Calculated properties

We ran r²SCAN on Ag on the Pd site ($\mathrm{Ag_{Pd}}$) (next to 8 Pd, 2 Pt and 2 Rh) in Pd$_{6}$PtRh (P4/mmm, no. 123) (1 in 24) and found that its density of states within about 0.4 eV of the Fermi energy is 1.553 states/eV per atom.
When Ca on the Zr site ($\mathrm{Ca_{Zr}}$) in 1T-ZrTe$_{2}$ (1 in 9) is calculated with vdW-DF-cx (remark: doubtful), the density of states within about 0.4 eV of the Fermi energy is 0.310 states/eV per atom.
We ran MN12-SX on Sc$_{4}$Mg$_{5}$ (I4/mmm, no. 139) and found that its density of states within about 0.4 eV of the Fermi energy is 0.789 states/eV per atom.
When a neutral B interstitial in WRh7 (Fm-3m) (32-atom cell) is calculated with PBEsol, the density of states within about 0.4 eV of the Fermi energy is 1.050 states/eV per atom.
When Pd on the Hf site ($\mathrm{Pd_{Hf}}$) in Hf$_{2}$S (P6$_{3}$/mmc, no. 194) (1 in 16) is calculated with HSE06, the density of states within about 0.4 eV of the Fermi energy is 0.318 states/eV per atom.
We ran HSEsol on Mo$_{6}$SrPS$_{7}$ (R$\bar{3}$, no. 148) (far pair) and found that its density of states within about 0.4 eV of the Fermi energy is 0.320 states/eV per atom.
When Ta on the Sn site ($\mathrm{Ta_{Sn}}$) in SnCo$_{2}$Mn (Fm$\bar{3}$m, no. 225) (1 in 8) is calculated with SOGGA, the density of states within about 0.4 eV of the Fermi energy is 0.442 states/eV per atom, the spin polarisation near the Fermi level is 46.39 %, the total spin moment per cell is 41.01 μ_B and the max. atomic spin moment m$_{s}$ is 3.349 μ_B.
We ran r2SCAN+rVV10 on a neutral Co antisite on the Rh site ($\mathrm{Co_{Rh}}$) in CoRh$_{3}$La$_{8}$ (R$\bar{3}$m, no. 166) (24-atom cell) (remark: doubtful: it relaxed to a cell whose proportions differ from the given one's by over 8%) and found that its density of states within about 0.4 eV of the Fermi energy is 0.935 states/eV per atom.
We ran r2SCAN+rVV10 on a neutral missing S atom ($\mathrm{Va_{S}}$) (site 3 of 6) in VMoS$_{3}$Se (P3m1, no. 156) (36-atom cell) and found that its density of states within about 0.4 eV of the Fermi energy is 0.196 states/eV per atom, its spin polarisation near the Fermi level is 6.24 %, its total spin moment per cell is 7.723 μ_B and its max. atomic spin moment m$_{s}$ is 1.604 μ_B.
When AgSbSe$_{3}$ (C2/m, no. 12) is calculated with PBEsol, the density of states within about 0.4 eV of the Fermi energy is 0.419 states/eV per atom.
We ran r²SCAN on Ni$_{4}$PtMn$_{3}$ (Cmmm, no. 65) and found that its density of states within about 0.4 eV of the Fermi energy is 0.688 states/eV per atom, its spin polarisation near the Fermi level is -27.69 % and its max. atomic spin moment m$_{s}$ is 3.814 μ_B.
When Ta on the Pt site ($\mathrm{Ta_{Pt}}$) in L12 AgPt$_{3}$ (1 in 24) is calculated with r2SCAN+SOC, the density of states within about 0.4 eV of the Fermi energy is 0.744 states/eV per atom.
When Sc on the Ti site ($\mathrm{Sc_{Ti}}$) in Sn$_{3}$Ir$_{2}$Ti$_{3}$ (P$\bar{6}$2m, no. 189) (1 in 9) is calculated with HSE06, the density of states within about 0.4 eV of the Fermi energy is 0.520 states/eV per atom.
We ran optPBE-vdW on AlAg$_{5}$ (Pmmn, no. 59) (remark: doubtful) and found that its density of states within about 0.4 eV of the Fermi energy is 0.309 states/eV per atom.
When Nb on the Mo site ($\mathrm{Nb_{Mo}}$) (8-fold site) in Mo$_{4}$Ta (I4/mmm, no. 139) (1 in 20) is calculated with LDA (remark: doubtful: the average over energy may be far from the value at the Fermi level itself, and can even change the other way), the density of states within about 0.4 eV of the Fermi energy is 0.495 states/eV per atom.
We ran HSE06 on a neutral missing Hf atom ($\mathrm{V_{Hf}}$) (site 1 of 2) in ordered Hf$_{0.75}$Zr$_{0.25}$Ru (Pmmm, no. 47) (32-atom cell) and found that its density of states within about 0.4 eV of the Fermi energy is 0.216 states/eV per atom.
We ran HSEsol on Al on the Si site ($\mathrm{Al_{Si}}$) in Rh$_{6}$LaSi$_{3}$Sb (P$\bar{6}$m2, no. 187) (1 in 9) and found that its density of states within about 0.4 eV of the Fermi energy is 0.273 states/eV per atom.
When a neutral missing Ti atom ($\mathrm{V_{Ti}}$) (next to 1 Sn and 11 Ti) in SnTi$_{8}$ (I4/mmm, no. 139) (27-atom cell) is calculated with PBEsol, the density of states within about 0.4 eV of the Fermi energy is 1.351 states/eV per atom.
When Chevrel-phase Mo$_{6}$YS$_{8}$ (R$\bar{3}$, no. 148) is calculated with r2SCAN+SOC, the density of states within about 0.4 eV of the Fermi energy is 0.358 states/eV per atom.
We ran r2SCAN+D3(BJ) on Zn on the Ge site ($\mathrm{Zn_{Ge}}$) in AgMgBaGe$_{2}$ (I$\bar{4}$m2, no. 119) (1 in 18) and found that its density of states within about 0.4 eV of the Fermi energy is 0.269 states/eV per atom.
When P substituting for O (site 2 of 4) in CaYO4 (Cm) (25% P) is calculated with r²SCAN, the density of states within about 0.4 eV of the Fermi energy is 0.256 states/eV per atom.
We ran r2SCAN+rVV10 on neutral interstitial N ($\mathrm{N_{i}}$) in HgSb$_{2}$ (P$\bar{3}$m1, no. 164) (27-atom cell) and found that its density of states within about 0.4 eV of the Fermi energy is 0.285 states/eV per atom.
When Ru on the Co site ($\mathrm{Ru_{Co}}$) in delafossite CoPdO$_{2}$ (1 in 7) is calculated with optPBE-vdW, the density of states within about 0.4 eV of the Fermi energy is 0.439 states/eV per atom, the spin polarisation near the Fermi level is -11.54 %, the total spin moment per cell is 0.476 μ_B and the max. atomic spin moment m$_{s}$ is 0.549 μ_B.
We ran HSE06 on AgAuCa$_{2}$ (Fm$\bar{3}$m, no. 225) and found that its density of states within about 0.4 eV of the Fermi energy is 0.537 states/eV per atom.
When Zr on the Nb site ($\mathrm{Zr_{Nb}}$) (site 2 of 3) in CrNb$_{5}$ (Cmmm, no. 65) (2.22% Zr) is calculated with HSE06 (remark: doubtful), the density of states within about 0.4 eV of the Fermi energy is 0.936 states/eV per atom.
When Ga$_{3}$PtZr$_{2}$ (P6$_{3}$/mmc, no. 194) is calculated with mBEEF, the density of states within about 0.4 eV of the Fermi energy is 0.731 states/eV per atom.
When Pd on the Ni site ($\mathrm{Pd_{Ni}}$) in NiIr$_{3}$ (P4/mmm, no. 123) (1 in 8) is calculated with r²SCAN, the density of states within about 0.4 eV of the Fermi energy is 1.066 states/eV per atom.
We ran LDA on Sn$_{4}$Sb$_{3}$Te (Cmmm, no. 65) and found that its density of states within about 0.4 eV of the Fermi energy is 0.496 states/eV per atom.
We ran PBEsol on Nb on the Mo site ($\mathrm{Nb_{Mo}}$) in Co$_{12}$Mo$_{2}$WTa (P$\bar{6}$m2, no. 187) (1 in 6) and found that its density of states within about 0.4 eV of the Fermi energy is 0.906 states/eV per atom, its spin polarisation near the Fermi level is -1.63 %, its total spin moment per cell is 4.27 μ_B and its max. atomic spin moment m$_{s}$ is 0.170 μ_B.
We ran PBEsol on Al$_{8}$AgCuIr$_{2}$Sc$_{4}$ (Cm, no. 8) and found that its density of states within about 0.4 eV of the Fermi energy is 0.452 states/eV per atom and its alloy formation enthalpy from the Amm2 parent compounds Sc$_{2}$IrCuAl$_{4}$ and Sc$_{2}$IrAgAl$_{4}$ is -2.137 meV/atom.
We ran r²SCAN on Ga$_{4}$BiTi$_{7}$N$_{4}$ (P$\bar{3}$m1, no. 164) (far pair) and found that its density of states within about 0.4 eV of the Fermi energy is 0.449 states/eV per atom and its defect–defect interaction energy (negative if attractive) is 0.071 eV.
When In$_{6}$Mg$_{6}$Sr (C2/m, no. 12) is calculated with TM, the density of states within about 0.4 eV of the Fermi energy is 0.394 states/eV per atom.